compound	symmetry	system	method	remark	result
monoclinic AlSbP$_{2}$Br$_{2}$	P2/m, monoclinic	pressurized to 3 GPa	PBEsol	-	electronic density of states near the Fermi level (within about 0.2 eV) 0.230 states/eV per atom
tetragonal WAs	I4$_{1}$md, tetragonal	-	PW91	-	electronic density of states near the Fermi level (within about 0.2 eV) 0.642 states/eV per atom; average v$_{F}$ 4.012 10⁵ m/s
hexagonal Pt$_{2}$Si	P6$_{3}$/mmc, hexagonal	pressurized to 16 GPa	rev-vdW-DF2	-	electronic density of states near the Fermi level (within about 0.2 eV) 0.451 states/eV per atom
trigonal SiGe$_{2}$C	P3m1, trigonal	-	vdW-DF	doubtful: it relaxed to a cell whose proportions differ from the given one's by over 8%	electronic density of states near the Fermi level (within about 0.2 eV) 0.403 states/eV per atom; average v$_{F}$ 6.133 10⁵ m/s
B2 AuCd	Pm-3m, cubic	(001) in-plane biaxial strain of +0.8%	PBE	-	electronic density of states near the Fermi level (within about 0.2 eV) 0.253 states/eV per atom; average v$_{F}$ 14.97 10⁵ m/s; total energy per atom referenced to zero strain 0.564 meV per atom; avg. in-plane stress (+ = tension) 0.360 GPa
AlB2-type ScB$_{2}$	-	-	PBEsol	-	electronic density of states near the Fermi level (within about 0.2 eV) 0.307 states/eV per atom; average v$_{F}$ 6.103 10⁵ m/s
ScCu2	I4/mmm	-	PBE+rVV10L	-	electronic density of states near the Fermi level (within about 0.2 eV) 0.398 states/eV per atom; average v$_{F}$ 4.960 10⁵ m/s
Nb	Im-3m	-	r2SCAN	-	electronic density of states near the Fermi level (within about 0.2 eV) 1.450 states/eV per atom; average v$_{F}$ 5.863 10⁵ m/s
tetragonal SrPt$_{2}$As$_{2}$	P4/nmm, tetragonal	-	PBEsol	-	electronic density of states near the Fermi level (within about 0.2 eV) 0.565 states/eV per atom
ZrPdSi2	Pmn21	-	PBE	-	electronic density of states near the Fermi level (within about 0.2 eV) 0.271 states/eV per atom
orthorhombic Ag$_{3}$Cu$_{3}$Sn$_{2}$	Pmm2, orthorhombic	pressurized to 5 GPa	AM05	-	electronic density of states near the Fermi level (within about 0.2 eV) 0.262 states/eV per atom
monoclinic TiZrTe$_{4}$	P2/m, monoclinic	ε = +2.4% along [010], all other strain components zero	LDA	doubtful	electronic density of states near the Fermi level (within about 0.2 eV) 0.379 states/eV per atom
trigonal Ga$_{3}$NPAs	P3m1, trigonal	keeping the Al$_{3}$NPAs lattice	PBE	-	electronic density of states near the Fermi level (within about 0.2 eV) 0.083 states/eV per atom
Hf3Ge2	P4/mbm	-3% biaxial strain in the (110) plane	r2SCAN	-	electronic density of states near the Fermi level (within about 0.2 eV) 0.601 states/eV per atom; total energy per atom referenced to zero strain 29.45 meV per atom; avg. in-plane stress (+ = tension) -8.612 GPa
orthorhombic V$_{2}$HfTa$_{2}$C$_{5}$	Immm, orthorhombic	-	r2SCAN	doubtful: the k-mesh, or the interpolation on it, may be too coarse	electronic density of states near the Fermi level (within about 0.2 eV) 0.359 states/eV per atom
LiWO3	R-3c	on the lattice of LiOsO3	PBEsol	-	electronic density of states near the Fermi level (within about 0.2 eV) 0.296 states/eV per atom; Voigt–Reuss–Hill shear modulus 92.11 GPa; Hill-averaged Young's modulus 240.4 GPa; C11 349.1 GPa; C12 110.9 GPa; C13 163.6 GPa
trigonal Mo$_{2}$Rh$_{3}$	P-3m1, trigonal	-	LDA	-	electronic density of states near the Fermi level (within about 0.2 eV) 1.318 states/eV per atom
orthorhombic Ir$_{5}$PdGe$_{2}$Si	Amm2, orthorhombic	pressurized to 3 GPa	LDA	-	electronic density of states near the Fermi level (within about 0.2 eV) 0.944 states/eV per atom
tetragonal MnPdNi$_{6}$	P4/mmm, tetragonal	-	PBE	-	electronic density of states near the Fermi level (within about 0.2 eV) 1.393 states/eV per atom; spin polarisation near the Fermi level -30.02 %; maximum atom-resolved spin moment 3.010 μ_B
PbGe	F-43m	-1.6% uniaxial strain along [111]	r2SCAN+rVV10	-	electronic density of states near the Fermi level (within about 0.2 eV) 0.137 states/eV per atom; total energy per atom referenced to zero strain 1.965 meV per atom; applied uniaxial stress (σ > 0 for tension) -1.224 GPa
orthorhombic NbTaRuCo$_{5}$	Pmm2, orthorhombic	-	LDA	-	electronic density of states near the Fermi level (within about 0.2 eV) 0.975 states/eV per atom
TiSi2C3	P3m1	-	r2SCAN+rVV10	-	electronic density of states near the Fermi level (within about 0.2 eV) 0.351 states/eV per atom
orthorhombic RbInPdO$_{3}$	Imm2, orthorhombic	keeping the RbDyPdO$_{3}$ lattice	PBEsol	doubtful	electronic density of states near the Fermi level (within about 0.2 eV) 0.175 states/eV per atom
Ta2Mo3Co3	Amm2	-	LDA	-	electronic density of states near the Fermi level (within about 0.2 eV) 1.274 states/eV per atom